DFT results

Calculations on MnNi<sub>5</sub> (space group Amm2, no. 38) with DFT-HSE06 yield a magnetic moment of 1.3 μB/atom.
With rVV10, we obtain for Ni<sub>2</sub>Pd<sub>2</sub>Au (space group Pmmm, no. 47) (1/1 SL) a magnetic moment of 0.4 μB/atom.
With HSE12s, we obtain for Fe<sub>2</sub>CoNi<sub>4</sub>W (space group P4/mmm, no. 123) (1/1 SL) a magnetic moment of 1.4 μB/atom.
Calculations on MoCoRhGa (space group P4/nmm, no. 129) (1/1 SL) with DFT-r2SCAN yield a magnetic moment of 0.3 μB/atom.
Calculations on CsCl-type NdCd with DFT-r2SCAN (remark: doubtful: the cells may be in different spin or electronic states, so their differences needn't come from the stated change) yield a magnetic moment of 1.9 μB/atom.
With AM05, we obtain for Co<sub>6</sub>Al<sub>5</sub>Ge (space group Cmmm, no. 65) a magnetic moment of 0.1 μB/atom.
Calculations on ordered Fe<sub>3</sub>Al<sub>0.5</sub>Ga<sub>0.5</sub> (space group P4/mmm, no. 123) (1/1 SL) with DFT-HSE06 (remark: doubtful: the cells may be in different spin or electronic states, so their differences needn't come from the stated change) yield a magnetic moment of 2.0 μB/atom.
Calculations on Fe<sub>2</sub>Co<sub>4</sub>AlGa (space group P4/mmm, no. 123) (1/1 SL) with WC yield a magnetic moment of 1.2 μB/atom.
With rev-vdW-DF2, we obtain for MnS<sub>2</sub> (space group P6<sub>3</sub>/mmc, no. 194) a magnetic moment of 0.3 μB/atom.
With MS0, we obtain for TiCrAu<sub>10</sub> (space group Pmmm, no. 47) (1/1 SL) a magnetic moment of 0.4 μB/atom.
With rSCAN, we obtain for ordered Cr<sub>2</sub>Al<sub>0.5</sub>Ga<sub>0.5</sub> (space group P4/mmm, no. 123) (1/1 SL) a magnetic moment of 0.3 μB/atom.
Calculations on Rh3Co (space group Pm-3m) with TM yield a magnetic moment of 0.8 μB/atom.
With optB86b-vdW, we obtain for CrRuFeGa (space group F-43m, no. 216) a magnetic moment of 0.3 μB/atom.
With DFT-r2SCAN, we obtain for MoIrCo2 (space group Amm2) a magnetic moment of 0.5 μB/atom.
With DFT-PBEsol, we obtain for Co$_{4}$Ir$_{2}$MoW (space group #38) (1 + 1 superlattice) a magnetic moment of 0.2 μB/atom.
When Fe3C (cementite, Pnma) is measured, the saturation moment per atom is 1.2 μB (291 K, average per Fe atom at 18 C). Calculations on epsilon carbide (Fe<sub>3</sub>C) with DFT-r2SCAN yield a magnetic moment of 1.8 μB/atom.
With WC, we obtain for TiMnCo<sub>4</sub>Sn<sub>2</sub> (space group P4/mmm, no. 123) (1/1 SL) a magnetic moment of 0.9 μB/atom.
With DFT-HSE06, we obtain for IrNi<sub>3</sub> (space group Imm2, no. 44) (remark: doubtful: the cells may be in different spin or electronic states, so their differences needn't come from the stated change) a magnetic moment of 0.6 μB/atom.
With DFT-HSE06, we obtain for Fe<sub>6</sub>Al<sub>2</sub>N (space group P4/mmm, no. 123) a magnetic moment of 1.4 μB/atom.
Calculations on SmOBr (space group P4/nmm) with r²SCAN+D3(BJ) yield a magnetic moment of 1.7 μB/atom.
With DFT (LDA), we obtain for PtNi<sub>4</sub> (space group I4/m, no. 87) a magnetic moment of 0.6 μB/atom.
In experiments on Ni0.75Pt0.25 (alloy), the saturation moment per atom is 0.44 μB. With DFT-PBEsol, we obtain for PtNi<sub>3</sub> (space group P6<sub>3</sub>/mmc, no. 194) a magnetic moment of 0.6 μB/atom.
With DFT-r2SCAN, we obtain for Sr2MnZnO2SeS (space group P3m1) (2 + 2 superlattice) a magnetic moment of 0.6 μB/atom.
With DFT-PBEsol, we obtain for Hf<sub>8</sub>VMo (space group P2/m, no. 10) (1/1 SL) a magnetic moment of 0.2 μB/atom.